r2SCAN predicts that an In atom (neighbours O at 2.07, 2.16, 2.20 and 2.59 Å; nearest metal Zn at 3.30 Å; 2.13 Å from the defect) with the most spin in its sphere at an O vacancy holding two H (charge +1; as H2; the missing O was bonded to 1 In, 1 Ga and 1 Zn; nearest metals In at 2.1 Å, Zn at 2.4 Å, Zn at 2.9 Å, Ga at 3.0 Å and Ga at 3.2 Å) in a-InGaZnO4 (cooling rate 3 K/ps) (remark: not checked against measurements; a learned potential made the glass; it may ionize in a larger cell; this method's Ga and In couplings were 30 to 70% too small in two measured radicals; the isotropic part lacks core polarization; this form is never the stable one in HSE06) has a ¹¹⁵In isotropic hyperfine coupling constant of 6491 MHz, a ¹¹⁵In HFCC (smallest-magnitude principal component) of 6410 MHz, an intermediate-magnitude principal value of the ¹¹⁵In hyperfine tensor of 6414 MHz and a principal hyperfine parameter Aii of ¹¹⁵In (largest in magnitude) of 6648 MHz.